| crystal | space group | system | functional | unit-cell edge length a [Å] | c [Å] | density ρ [g/cm^3] | mean distance to the closest neighbouring atom [Å] | minimum first-shell distance around In [Å] | d_max from In to its first coordination shell [Å] |
|---|---|---|---|---|---|---|---|---|---|
| tetragonal Sc5In2N7 | I4/mmm | +1.5% uniaxial deformation along [001] | PBE | 3.217 | 32.72 | 5.420 | 2.264 | 2.275 | 2.417 |